First-principles data

According to r2SCAN on PBEsol geometries, site-exchange disorder in trivanadium silicide (space group Pm-3n, No. 223) (chemical long-range order 0.75 on a scale from 0 for random to 1 for ordered) has an approximate V share of the projected DOS at the Fermi level of 100 % and an approximate Si share of the projected DOS at the Fermi level of 0.0 %. According to r2SCAN on PBEsol geometries, a random distribution of Si on the Ir sublattice of iridium (space group Fm-3m, No. 225) (defect-to-lattice-site ratio 12.0:100) has an approximate Ir share of the projected DOS at the Fermi level of 100 % and an approximate Si share of the projected DOS at the Fermi level of 0.0 %. At the r2SCAN on PBEsol geometries level, a random distribution of interstitial hydrogen in cobalt monosilicide (space group P2_13, No. 198) (defect-to-lattice-site ratio 12.0:100) shows an approximate Co share of the projected DOS at the Fermi level of 91 %, an approximate Si share of the projected DOS at the Fermi level of 9 % and an approximate H share of the projected DOS at the Fermi level of 0.0 %. At the r2SCAN on PBEsol geometries level, Ta60Si15N25 in the amorphous state (liquid-quenched) (remark: a learned potential made the glass) shows an approximate Ta share of the PDOS at E_F of 92 %, an approximate Si share of the PDOS at E_F of 3 % and an approximate N share of the PDOS at E_F of 5 %. At the r2SCAN on PBEsol geometries level, a random distribution of interstitial oxygen in molybdenum disilicide (space group I4/mmm, No. 139) (defect-to-lattice-site ratio 12.2:100) (remark: a cell changed shape, which a film might not allow; not fully relaxed) shows an approximate Mo share of the projected DOS at the Fermi level of 83 %, an approximate Si share of the projected DOS at the Fermi level of 13 % and an approximate O share of the projected DOS at the Fermi level of 4 %. At the r2SCAN on PBEsol geometries level, a random distribution of C on the Si sublattice of tungsten disilicide (space group I4/mmm, No. 139) (c = 3.2/100 per lattice site, or 5% relative to Si sites only) (remark: many defects may have changed form on relaxing) shows an approximate W share of the projected DOS at the Fermi level of 76 %, an approximate Si share of the projected DOS at the Fermi level of 20 % and an approximate C share of the projected DOS at the Fermi level of 4 %. At the r2SCAN on PBEsol geometries level, a random distribution of interstitial oxygen in iridium monosilicide (space group Pnma, No. 62) (defect-to-lattice-site ratio 12.0:100) (remark: a cell changed shape, which a film might not allow) shows an approximate Si share of the projected DOS at the Fermi level of 10 %, an approximate Ir share of the projected DOS at the Fermi level of 83 % and an approximate O share of the projected DOS at the Fermi level of 7 %. According to r2SCAN on PBEsol geometries, site-exchange disorder in palladium silicide (space group P-62m, No. 189) (chemical long-range order 0.90 on a scale from 0 for random to 1 for ordered) (remark: a cell changed shape, which a film might not allow) has an approximate Si share of the projected DOS at the Fermi level of 14 % and an approximate Pd share of the projected DOS at the Fermi level of 86 %. At the r2SCAN on PBEsol geometries level, random vacancies on the Sc sublattice of scandium monosilicide (space group Cmcm, No. 63) (c = 6.2/100 per lattice site, or 12% relative to Sc sites only) shows an approximate Sc share of the projected DOS at the Fermi level of 87 % and an approximate Si share of the projected DOS at the Fermi level of 13 %. At the r2SCAN on PBEsol geometries level, a random distribution of interstitial hydrogen in copper dialuminide (space group I4/mcm, No. 140) (defect-to-lattice-site ratio 2.9:100) shows an approximate Cu share of the projected DOS at the Fermi level of 55 %, an approximate Al share of the projected DOS at the Fermi level of 45 % and an approximate H share of the projected DOS at the Fermi level of 0.0 %. At the r2SCAN on PBEsol geometries level, random vacancies on the Mo sublattice of Al1 Mo3 (space group Pm-3n, No. 223) (c = 12.0/100 per lattice site, or 16% relative to Mo sites only) shows an approximate Al share of the projected DOS at the Fermi level of 2 % and an approximate Mo share of the projected DOS at the Fermi level of 98 %. At the r2SCAN on PBEsol geometries level, a random distribution of interstitial hydrogen in copper (space group Fm-3m, No. 225) (defect-to-lattice-site ratio 2.9:100) shows an approximate Cu share of the projected DOS at the Fermi level of 100 % and an approximate H share of the projected DOS at the Fermi level of 0.0 %. According to r2SCAN on PBEsol geometries, a random distribution of Cu on the Ru sublattice of ruthenium aluminide (space group Pm-3m, No. 221) (c = 11.8/100 per lattice site, or 24% relative to Ru sites only) has an approximate Ru share of the projected DOS at the Fermi level of 90 %, an approximate Al share of the projected DOS at the Fermi level of 2 % and an approximate Cu share of the projected DOS at the Fermi level of 8 %. At the r2SCAN on PBEsol geometries level, site-exchange disorder in trimolybdenum silicide (space group Pm-3n, No. 223) (chemical long-range order 0.89 on a scale from 0 for random to 1 for ordered) shows an approximate Si share of the projected DOS at the Fermi level of 2 % and an approximate Mo share of the projected DOS at the Fermi level of 98 %. According to DFT-PBEsol, randomly placed Si atoms on Co sites in Co (space group P63/mmc) (6.2 per 100 lattice sites, begun with parallel moments) has an approximate Co share of the projected DOS at the Fermi level of 100 % and an approximate Si share of the projected DOS at the Fermi level of 0.0 %. According to r2SCAN on PBEsol geometries, randomly placed Si atoms on Ta sites in TaN (space group Fm-3m) (2.9 per 100 lattice sites, or 6% of the Ta sites) (remark: the perfect host distorts too) has an approximate Ta share of the projected DOS at the Fermi level of 87 %, an approximate N share of the projected DOS at the Fermi level of 13 % and an approximate Si share of the projected DOS at the Fermi level of 1 %. At the r2SCAN on PBEsol geometries level, random vacancies on the Sc sublattice of scandium trialuminide (space group Pm-3m, No. 221) (c = 5.8/100 per lattice site, or 23% relative to Sc sites only) shows an approximate Sc share of the projected DOS at the Fermi level of 64 % and an approximate Al share of the projected DOS at the Fermi level of 36 %. At the r2SCAN on PBEsol geometries level, a random distribution of Si on the W sublattice of tungsten (space group Im-3m, No. 229) (defect-to-lattice-site ratio 3.0:100) shows an approximate W share of the projected DOS at the Fermi level of 100 % and an approximate Si share of the projected DOS at the Fermi level of 0.0 %.